Computed values

Formula; Symmetry; System; Functional; Remark; Result; experimental value
monoclinic SnWO5; Pm; -; LAK; doubtful; electron effective mass m* 0.47 m₀; -
rhombohedral GeSc2Se2Te2; R3m; (0001) plane strained biaxially by +1%; rVV10; -; "lattice parameter a 4.031 angstrom; length of lattice vector c 41.12 angstrom; density 4.957 g/cm3; ⟨dNN⟩ 2.785 angstrom; shortest Ge–neighbor distance in the first coordination shell 2.788 angstrom; maximum first-shell bond length around germanium 2.788 angstrom"; -
cubic perovskite thallium cadmium chloride; -; -; DFT-PBEsol; -; minimum optical phonon frequency ω_min at the Γ point (imaginary modes negative) -44.11 cm^-1; -
hexagonal KMgAs; P6_3mc; -; AM05; -; heat of formation -0.48 eV per atom; -
Al2Pt; P4/mmm; -; DFT (r2SCAN); -; "density 7.903 g/cm3; ⟨dNN⟩ 2.571 angstrom; lattice parameter a 4.178 angstrom; length of lattice vector c 2.997 angstrom; mean bond length between the Pt site and its 8 nearest neighbours 2.571 angstrom"; Al2Pt (Fm-3m): density 7.963 g/cm³ (X-ray)
cristobalite-like boron phosphate; -; uniaxially strained by +1% along [100], zero transverse strain; DFT (r2SCAN); -; electron effective mass m* 0.56 m₀; -
tetragonal RbN2; I4/mmm; -; DFT-PBEsol; without LO-TO splitting; highest phonon wavenumber at q = 0 (without LO–TO splitting) 1965 cm^-1; -
orthorhombic ordered GaP0.25Sb0.75; Pmm2; -; DFT (r2SCAN); -; "transverse elastic wave velocity in the polycrystal 2.706 km/s; θD from elastic constants 299.5 K"; -